Simulation summary

We ran r2SCAN+rVV10 on fluorinated monoclinic HfO2(-111) (restructured, F-bearing) after a surface uptake of 6.1 HF nm⁻² (1.31 nm² surface cell) (remark: a rebuilt layer, which a real surface needn't reach; from a provisional projection) and found that its mean ICOHP for F-Hf pairs where the added F binds to 1 Hf is -6.61 eV and its mean fluorine–hafnium bond order (ICOBI) for added fluorine bound to 1 Hf is 0.76.